{"formula": "hexagonal Hf3Rh3Ni2B", "sg": "No. 189", "case": "Rh_Ni (q = 0), 27-atom supercell", "xc": "r²SCAN", "average outward relaxation of the first-neighbor shell around the defect [Å]": 0.046, "maximum host-atom displacement Δr_max [Å]": 0.060}
{"formula": "monoclinic Cd2Sn2AsSb3", "sg": "No. 5", "case": "As_Sn (q = 0), 32-atom supercell", "xc": "r²SCAN", "average outward relaxation of the first-neighbor shell around the defect [Å]": -0.080, "maximum host-atom displacement Δr_max [Å]": 0.103}
{"formula": "tetragonal CaCu2AlS4", "sg": "No. 121", "case": "S_Al (q = 0), 32-atom supercell", "xc": "r²SCAN", "average outward relaxation of the first-neighbor shell around the defect [Å]": 0.110, "maximum host-atom displacement Δr_max [Å]": 0.825}
{"formula": "orthorhombic Pb6Se5Te", "sg": "No. 47", "case": "Te_Se (q = 0) (site 3 of 3), 24-atom supercell", "xc": "r²SCAN", "average outward relaxation of the first-neighbor shell around the defect [Å]": 0.091, "maximum host-atom displacement Δr_max [Å]": 0.104}
{"formula": "orthorhombic In3Al2P2As3", "sg": "No. 44", "case": "V_As (q = 0) (next to 2 Al and 2 In), 30-atom supercell", "xc": "r²SCAN", "average outward relaxation of the first-neighbor shell around the defect [Å]": -0.171, "maximum host-atom displacement Δr_max [Å]": 0.954}
{"formula": "VCr3", "sg": "Cmcm", "case": "neutral V vacancy, 32-atom cell", "xc": "r²SCAN", "average outward relaxation of the first-neighbor shell around the defect [Å]": -0.047, "maximum host-atom displacement Δr_max [Å]": 0.056}
{"formula": "monoclinic Ba4Bi2O", "sg": "No. 11", "case": "V_Bi (q = 0) (11-fold site), 28-atom supercell", "xc": "r²SCAN", "average outward relaxation of the first-neighbor shell around the defect [Å]": 0.046, "maximum host-atom displacement Δr_max [Å]": 0.356}
{"formula": "orthorhombic TiHf2NbO8", "sg": "No. 25", "case": "V_O (q = 0) (site 5 of 8), 24-atom supercell", "xc": "r²SCAN", "average outward relaxation of the first-neighbor shell around the defect [Å]": 0.020, "maximum host-atom displacement Δr_max [Å]": 0.131}
{"formula": "rhombohedral W3Mo3Ru7", "sg": "No. 160", "case": "V_Mo (q = 0) (next to 2 Mo and 6 Ru), 52-atom supercell", "xc": "r²SCAN", "average outward relaxation of the first-neighbor shell around the defect [Å]": -0.068, "maximum host-atom displacement Δr_max [Å]": 0.268}
{"formula": "Y6RhZn", "sg": "C2/m", "case": "neutral Rh vacancy, 32-atom cell", "xc": "r²SCAN", "average outward relaxation of the first-neighbor shell around the defect [Å]": 0.054, "maximum host-atom displacement Δr_max [Å]": 0.056}
{"formula": "ZrPd6Au2", "sg": "C2/m", "case": "neutral Zr vacancy, 36-atom cell", "xc": "r²SCAN", "average outward relaxation of the first-neighbor shell around the defect [Å]": -0.027, "maximum host-atom displacement Δr_max [Å]": 0.079}
{"formula": "Mo6CoPt", "sg": "P4/mmm", "case": "neutral Mo vacancy (next to 8 Mo and 4 Pt), 32-atom cell", "xc": "r²SCAN", "average outward relaxation of the first-neighbor shell around the defect [Å]": -0.038, "maximum host-atom displacement Δr_max [Å]": 0.046}
{"formula": "monoclinic BaSn5Te6", "sg": "No. 12", "case": "V_Te (q = 0) (site 1 of 2), 36-atom supercell", "xc": "r²SCAN", "average outward relaxation of the first-neighbor shell around the defect [Å]": -0.318, "maximum host-atom displacement Δr_max [Å]": 0.929}
{"formula": "tetragonal TiMoAl6", "sg": "No. 123", "case": "V_Ti (q = 0), 32-atom supercell", "xc": "r²SCAN", "average outward relaxation of the first-neighbor shell around the defect [Å]": -0.017, "maximum host-atom displacement Δr_max [Å]": 0.119}
{"formula": "tetragonal Mg2Pt4AlSi3", "sg": "No. 115", "case": "V_Al (q = 0), 40-atom supercell", "xc": "r²SCAN", "average outward relaxation of the first-neighbor shell around the defect [Å]": -0.044, "maximum host-atom displacement Δr_max [Å]": 0.155}
{"formula": "NbMoCo4", "sg": "R-3m", "case": "neutral Mo vacancy, 36-atom cell", "xc": "PBEsol", "average outward relaxation of the first-neighbor shell around the defect [Å]": -0.029, "maximum host-atom displacement Δr_max [Å]": 0.342}
{"formula": "rhombohedral CaPd4In2Sn", "sg": "No. 166", "case": "Ca_In (q = 0), 32-atom supercell", "xc": "r²SCAN", "average outward relaxation of the first-neighbor shell around the defect [Å]": 0.051, "maximum host-atom displacement Δr_max [Å]": 0.163}
{"formula": "NbSnPt2S8", "sg": "C2/m", "case": "neutral S vacancy (site 3 of 4), 24-atom cell", "xc": "r²SCAN+rVV10", "average outward relaxation of the first-neighbor shell around the defect [Å]": 0.011, "maximum host-atom displacement Δr_max [Å]": 0.111}
{"formula": "orthorhombic Ra2PdO3", "sg": "No. 71", "case": "V_O (q = 0) (next to 2 Pd), 30-atom supercell", "xc": "r²SCAN", "average outward relaxation of the first-neighbor shell around the defect [Å]": -0.146, "maximum host-atom displacement Δr_max [Å]": 0.146}
{"formula": "LaAu2AgAl2", "sg": "P-3m1", "case": "neutral Ag vacancy, 24-atom cell", "xc": "r²SCAN", "average outward relaxation of the first-neighbor shell around the defect [Å]": -0.039, "maximum host-atom displacement Δr_max [Å]": 0.101}
{"formula": "SrInB2O6", "sg": "R-3", "case": "neutral B vacancy, 40-atom cell", "xc": "r²SCAN", "average outward relaxation of the first-neighbor shell around the defect [Å]": -0.550, "maximum host-atom displacement Δr_max [Å]": 1.321}
{"formula": "trigonal Mg2Cd4S3Se3", "sg": "No. 156", "case": "V_Cd (q = 0) (next to 4 Se), 48-atom supercell", "xc": "r²SCAN", "average outward relaxation of the first-neighbor shell around the defect [Å]": -0.138, "maximum host-atom displacement Δr_max [Å]": 0.140}
{"formula": "monoclinic Ga6P4AsSb", "sg": "No. 6", "case": "V_P (q = 0) (site 4 of 4), 24-atom supercell", "xc": "r²SCAN", "average outward relaxation of the first-neighbor shell around the defect [Å]": -0.179, "maximum host-atom displacement Δr_max [Å]": 0.761}
{"formula": "hexagonal MgY2N", "sg": "No. 194", "case": "Y_Mg (q = 0), 32-atom supercell", "xc": "r²SCAN", "average outward relaxation of the first-neighbor shell around the defect [Å]": 0.007, "maximum host-atom displacement Δr_max [Å]": 0.043}
{"formula": "trigonal Y2Rh3PdIn2", "sg": "No. 156", "case": "In_Y (q = 0) (next to 6 In, 3 Pd and 5 Rh), 32-atom supercell", "xc": "r²SCAN", "average outward relaxation of the first-neighbor shell around the defect [Å]": -0.025, "maximum host-atom displacement Δr_max [Å]": 0.113}
{"formula": "orthorhombic NbRuRhPt", "sg": "No. 47", "case": "V_Ru (q = 0), 32-atom supercell", "xc": "r²SCAN", "average outward relaxation of the first-neighbor shell around the defect [Å]": -0.009, "maximum host-atom displacement Δr_max [Å]": 0.041}
{"formula": "tetragonal Ba2Au", "sg": "No. 139", "case": "V_Au (q = 0), 27-atom supercell", "xc": "r²SCAN", "average outward relaxation of the first-neighbor shell around the defect [Å]": 0.043, "maximum host-atom displacement Δr_max [Å]": 0.043}
{"formula": "cubic Pd2CuAs", "sg": "No. 225", "case": "Pd_As (q = 0), 32-atom supercell", "xc": "r²SCAN", "average outward relaxation of the first-neighbor shell around the defect [Å]": 0.118, "maximum host-atom displacement Δr_max [Å]": 0.147}
{"formula": "tetragonal Hf3TiIr12", "sg": "No. 123", "case": "V_Hf (q = 0) (site 1 of 2), 32-atom supercell", "xc": "r²SCAN", "average outward relaxation of the first-neighbor shell around the defect [Å]": -0.095, "maximum host-atom displacement Δr_max [Å]": 0.163}
{"formula": "orthorhombic TaMo2Si6", "sg": "No. 21", "case": "V_Ta (q = 0), 36-atom supercell", "xc": "r²SCAN", "average outward relaxation of the first-neighbor shell around the defect [Å]": -0.081, "maximum host-atom displacement Δr_max [Å]": 0.147}
{"formula": "Al7As2Sb5", "sg": "P1", "case": "neutral Sb vacancy (site 4 of 5), 42-atom cell", "xc": "r²SCAN", "average outward relaxation of the first-neighbor shell around the defect [Å]": -0.421, "maximum host-atom displacement Δr_max [Å]": 0.670}
{"formula": "tetragonal Hf3TaRu4", "sg": "No. 123", "case": "V_Ru (q = 0) (14-fold site), 32-atom supercell", "xc": "r²SCAN", "average outward relaxation of the first-neighbor shell around the defect [Å]": -0.032, "maximum host-atom displacement Δr_max [Å]": 0.059}